{"compound": "Cs2Pt3Se4", "space_group": "Fmmm", "method": "r²SCAN+rVV10", "11 component of the elastic stiffness tensor in Voigt notation [GPa]": 64.5, "12 component of the elastic stiffness tensor in Voigt notation [GPa]": 35.6, "13 component of the elastic stiffness tensor in Voigt notation [GPa]": 11.8, "22 component of the elastic stiffness tensor in Voigt notation [GPa]": 67.2, "23 component of the elastic stiffness tensor in Voigt notation [GPa]": 16.3, "33 component of the elastic stiffness tensor in Voigt notation [GPa]": 27.8}
{"compound": "MnIn₂TeO₈", "space_group": "Cmmm", "method": "r²SCAN+U", "Néel transition temperature [K]": 5.5, "magnetic transition temperature (MFA) [K]": 15, "paramagnetic Curie temperature θ_p [K]": -8.2}
{"compound": "Pb₂CuPuO₈", "space_group": "C2/m", "method": "DFT (r2SCAN)", "calculated energy band gap [eV]": 0.69}
{"compound": "Pt₂NiAl", "space_group": "Fm3̄m", "method": "DFT (r2SCAN)", "optical dielectric constant (real part, 633 nm)": 1.6, "Im(ε) at 633 nm": 11}
{"compound": "Rh₂CuGe", "space_group": "Fm3̄m", "method": "DFT (r2SCAN)", "remark": "metallic, and in good metals electrons carry most of the heat", "electronic thermal conductivity from the Wiedemann–Franz law at room temperature [W m⁻¹ K⁻¹]": 140, "ratio of bulk modulus to shear modulus": 2.89, "longitudinal wave velocity [km s⁻¹]": 5.51, "S-wave velocity V_S [km s⁻¹]": 2.68, "v_m [km s⁻¹]": 3.01, "Debye temperature T_D [K]": 381, "minimum lattice thermal conductivity [W m⁻¹ K⁻¹]": 1.1}
{"compound": "SrTi₂N₃", "space_group": "Immm", "method": "DFT (r2SCAN)", "minimum Ti–N interatomic distance [Å]": 1.95, "minimum Sr–N interatomic distance [Å]": 2.71}
{"compound": "Zn4O3S", "space_group": "I-42m", "method": "DFT (r2SCAN)", "11 component of the elastic stiffness tensor in Voigt notation [GPa]": 158, "12 component of the elastic stiffness tensor in Voigt notation [GPa]": 113, "13 component of the elastic stiffness tensor in Voigt notation [GPa]": 112, "33 component of the elastic stiffness tensor in Voigt notation [GPa]": 147, "44 component of the elastic stiffness tensor in Voigt notation [GPa]": 61.0, "66 component of the elastic stiffness tensor in Voigt notation [GPa]": 61.0}
{"compound": "MnGeO", "space_group": "P1", "method": "DFT (r2SCAN)", "orbital-resolved DOS at E_F for Mn 3d (eV⁻¹ per Mn atom)": 0.16, "orbital-resolved DOS at E_F for Ge 4s (eV⁻¹ per Ge atom)": 0.058, "orbital-resolved DOS at E_F for Ge 4p (eV⁻¹ per Ge atom)": 0.26, "orbital-resolved DOS at E_F for O 2p (eV⁻¹ per O atom)": 0.065}
{"compound": "CsPuSnSe₃", "space_group": "P2₁/m", "method": "r²SCAN+rVV10", "effective mass of holes in the b direction [m0]": 0.40, "hole effective mass m_h* at 11° from [100] [m0]": 16, "m_h* (11° from c*) [m0]": 46}
{"compound": "Y₃Ru₄Ge₁₃", "space_group": "Pm3̄n", "method": "DFT (r2SCAN)", "density of states at the Fermi energy [per eV per atom]": 0.31}
{"compound": "Cu2CrTi3(PO4)6", "space_group": "P1", "method": "r²SCAN+U", "principal EFG component V_zz at the Cr site [×10²¹ V/m²]": 0.88, "EFG asymmetry parameter η at the Cr site": 0.65, "Cr quadrupolar coupling magnitude [MHz]": 3.19, "highest NQR transition frequency for Cr [MHz]": 1.71}
{"compound": "V₃Ru₄Si", "space_group": "R3̄m", "method": "DFT (r2SCAN)", "C_abs/V of a small sphere in water (400–700 nm) [μm²/μm³]": 6.8, "C_abs/V of a small sphere in water (700–1350 nm) [μm²/μm³]": 2.4}
{"compound": "Ca2SnS3", "space_group": "P-3m1", "method": "DFT (r2SCAN)", "minimum Ca–S interatomic distance [Å]": 2.85, "minimum Sn–S interatomic distance [Å]": 2.93}
{"compound": "Sc₄CoNi₂Au", "space_group": "R3̄m", "method": "DFT (r2SCAN)", "Bader partial charge averaged over Sc sites [e]": 1.52, "Bader partial charge averaged over Co sites [e]": -1.44, "Bader partial charge averaged over Ni sites [e]": -1.37, "Bader partial charge averaged over Au sites [e]": -1.90}
{"compound": "Ca₂Ge₂Sb", "space_group": "P4/mbm", "method": "r²SCAN+rVV10", "CIELAB lightness L*": 80, "color coordinate a*": -6, "colour coordinate b*": 6, "CIELAB chroma C*": 8}
{"compound": "Sr₆Pd₂Cu", "space_group": "C2/m", "method": "r²SCAN+rVV10", "ε″ (interband, 0.5 eV)": 32, "ε″ (interband, 0.75 eV)": 29, "ε″ (interband, 1 eV)": 24, "ε″ (interband, 1.25 eV)": 22, "ε″ (interband, 1.5 eV)": 17, "ε″ (interband, 2 eV)": 6.1}